Simulation summary

Compound; Symmetry; System; Functional; Remark; N↑ − N↓ in the atom's Voronoi cell [electrons]
monoclinic HfO2; P21/c; Al on Hf's site next to Nb on Hf's site, charge +1, spin 1/2, about C1 symmetry, nucleus: Hf with 7 O at 2.03 to 2.32 Å, 2.32 Å from the atom with the most spin; r2SCAN on HSE06 geometries; a lower, rearranged state exists; -0.010